{"compound": "tetragonal barium orthotitanate", "space_group": "No. 139", "experimental value": "Ba2TiO4 (P21/c): density = 5.3 g/cm³ (pycnometric)", "method": "r²SCAN+rVV10", "mass per unit volume [g/cc]": 6.06, "energy relative to competing phases [meV/atom]": -10, "E_coh [eV per atom]": 6.31}